Simulation summary

compound	functional	height of Ta above the clean surface's top atoms [Å]	displacement of Ta from the lattice site [Å]	distance from Ta to the nearest N [Å]	distance from Ta to the nearest Ti [Å]	Bader charge of Ta [e]	largest displacement of a host atom [Å]
Ta in place of one Ti atom 0.2 Å below the TiN(100) surface	rev-vdW-DF2	-0.15	0.02	2.00	2.96	2.02	0.04